Simulation summary

PBEsol gives neutral interstitial H (H_i) in Y5S6 (C2/m) (calculated in a cell of 33 atoms) a density of states within about 0.4 eV of the Fermi energy of 0.311 states/eV per atom. PBEsol predicts that Al substituting for Co in Heusler MnCo2Si (Fm-3m) (1 in 16) has a density of states within about 0.4 eV of the Fermi energy of 0.391 states/eV per atom, a spin polarisation of the electronic states near the Fermi level of 42.78 %, a net spin magnetic moment per cell of 40 Bohr magnetons and a max. atomic spin moment ms of 2.981 Bohr magnetons. LDA predicts that BaSrMg4 (F-43m) has a density of states within about 0.4 eV of the Fermi energy of 0.811 states/eV per atom. mBEEF gives Li2PtAl (F-43m) (remark: doubtful) a density of states within about 0.4 eV of the Fermi energy of 0.341 states/eV per atom. r²SCAN gives a neutral vanadium-on-Ru antisite in V6MnRu (Amm2) (calculated in a cell of 32 atoms) a density of states within about 0.4 eV of the Fermi energy of 0.973 states/eV per atom. PBEsol gives a neutral Se vacancy in La2SbSe (P4/mmm) (32-atom cell) a density of states within about 0.4 eV of the Fermi energy of 0.519 states/eV per atom. rVV10 gives a neutral Ti-on-Pt antisite (Ti_Pt) (site 1 of 2) in TiSnPt2Se8 (P3m1) (calculated in a cell of 36 atoms) a density of states within about 0.4 eV of the Fermi energy of 0.376 states/eV per atom. HSE06+D3(BJ) gives Na on the Nb site (Na_Nb) (site 1 of 3) in 4H-NbSe2 (P-6m2) (1-in-16 replacement) (remark: doubtful: the cells may differ in a second way, such as a distortion that only some of them made, so their differences needn't come from the stated change) a density of states within about 0.4 eV of the Fermi energy of 0.459 states/eV per atom. PBEsol predicts that a neutral P-on-C antisite (P_C) in Ta4InC2P (P-6m2) (calculated in a cell of 32 atoms) has a density of states within about 0.4 eV of the Fermi energy of 0.375 states/eV per atom. HSEsol gives Ge2Si5C (P3m1) a density of states within about 0.4 eV of the Fermi energy of 0.037 states/eV per atom. PBEsol predicts that a neutral Zr vacancy (V_Zr) in Zr4Ru (I4/m) (calculated in a cell of 25 atoms) has a density of states within about 0.4 eV of the Fermi energy of 1.060 states/eV per atom. PBEsol gives SrRuGe3 (I4mm) a density of states within about 0.4 eV of the Fermi energy of 0.543 states/eV per atom. HSE06 gives Mn on the Cu site (Mn_Cu) in Mg4La2PtCu (Amm2) (1-in-4 replacement) a density of states within about 0.4 eV of the Fermi energy of 0.469 states/eV per atom. r²SCAN predicts that Zr4Bi3 (I-43d) has a density of states within about 0.4 eV of the Fermi energy of 0.748 states/eV per atom. optB88-vdW predicts that a neutral Pt vacancy (site 3 of 3) in Ca2Pt4CuGe3 (P-4m2) (30-atom cell) has a density of states within about 0.4 eV of the Fermi energy of 0.485 states/eV per atom. PBEsol gives Ni substituting for Cu (next to 4 Au, 4 Cu and 4 Zn) in Au2Cu3Zn3 (Pmmm) (1 in 12) a density of states within about 0.4 eV of the Fermi energy of 0.310 states/eV per atom.